DFT results

At the a learned potential, on a structure that it relaxed and DFT didn't level, Mg3ZnTe4 (P-43m) (partner: Al(111)) shows a work of adhesion to Al(111) from a machine-learning potential (structure relaxed with the potential, not with DFT) of 0.48 J m⁻² and a wetting ratio W$_{ad}$/2γ with Al(111) (ML potential at its own optimized geometry, not DFT-optimized) of 0.22.